- MnNiP (P-62m), neutral Mn-on-Ni antisite, 27-atom cell: PBE N(E) within ~0.4 eV of E_F 0.611 states/eV per atom, spin polarization ratio near the Fermi energy -39.57 %, net magnetic moment of the simulation cell (spin only) 23.19 Bohr magnetons, maximum spin magnetic moment on a single atom 2.508 Bohr magnetons
- TaWS2Se2 (P3m1): PBE N(E) within ~0.4 eV of E_F 0.350 states/eV per atom
- PtS2 (platinum sulfide) (Pa-3): PBEsol N(E) within ~0.4 eV of E_F 0.636 states/eV per atom
- Ta3NbS8 (tantalum niobium sulfide) (C2/m): PBE+SOC N(E) within ~0.4 eV of E_F 0.456 states/eV per atom
- SnGe (tin germanide) (P3m1), Ti_Sn center (site 2 of 3), substitution level 1/12: PBE N(E) within ~0.4 eV of E_F 0.259 states/eV per atom
- mattagamite (CoTe2), Ni_Co center, 12.5% Ni-doped: LDA N(E) within ~0.4 eV of E_F 0.748 states/eV per atom, maximum spin magnetic moment on a single atom 0.000 Bohr magnetons
- IrPtSi2 (P21/m): PBE N(E) within ~0.4 eV of E_F 0.170 states/eV per atom
- AgCd2AlTe4 (silver cadmium aluminum telluride) (Pmm2): PBEsol N(E) within ~0.4 eV of E_F 0.044 states/eV per atom